HCOO on acac-precovered Ru(10-15) (1.8 acac/nm²), 1.69 nm² cell, acac: acetylacetonate | r²SCAN+rVV10//rev-vdW-DF2 (remark: the same calculation in rev-vdW-DF2 missed its lab check on clean surfaces; the clean surface's cell may differ in width) | E_ads − E_ads(clean surface), positive if weaker: -0.18 eV
CO-precovered Mo(110) (10.7 CO per nm²) with adsorbed MoOF4, periodic surface cell of 1.12 square nanometres | RPBE//rev-vdW-DF2 (remark: the same calculation in rev-vdW-DF2 missed its lab check on clean surfaces; a ligand has nearly left the adsorbed molecule; it may split as it lands; it binds differently on the clean surface) | E_ads − E_ads(clean surface), positive if weaker: 3.06 eV